Calculated properties

Compound & Case & Theory & Remark & Reaction energy for separately adsorbed reactants and products [eV] \\
\hline
dissociation of adsorbed C$_2$H$_4$ into adsorbed CH$_2$CH and H on CH$_3$C-precovered Rh(111) (6.0 CH$_3$C per nm²) & supercell area of 1.01 nm² & r²SCAN+rVV10//rev-vdW-DF2 & not checked against measurements; the slab's lower magnetic state isn't used & -0.14 \\